Computed values

## Mg-Ag-Cu compound MgAgCu2 (I-4m2)
GGA-PBEsol results
second-order elastic constant C13: 94.39 GPa
second-order elastic constant C33: 133.3 GPa
second-order elastic constant C44: 59.45 GPa
ν_VRH: 0.368

## Cr-Al compound CrAl4 (I4/m)
r2SCAN meta-GGA results
remark: doubtful: it relaxed to a cell whose proportions differ from the given one's by over 8%
second-order elastic constant C13: 43.45 GPa
second-order elastic constant C33: 137.1 GPa
second-order elastic constant C44: 56.98 GPa
largest on-site spin moment: 2.694 μ_B
ν_VRH: 0.226
isotropic aggregate VP: 6.798 km/s

## Ba-La-Co compound BaLa2Co (R3m)
GGA-PBEsol results
second-order elastic constant C13: 11.11 GPa
second-order elastic constant C33: 29.98 GPa
second-order elastic constant C44: 7.83 GPa
ν_VRH: 0.319
isotropic aggregate VP: 2.421 km/s
shear sound speed (polycrystalline): 1.250 km/s

## Rh-Co compound Rh3Co7 (P-6m2)
GGA-PBEsol results
second-order elastic constant C13: 140.4 GPa
second-order elastic constant C33: 456.7 GPa
second-order elastic constant C44: 103.1 GPa
largest on-site spin moment: 1.798 μ_B
ν_VRH: 0.290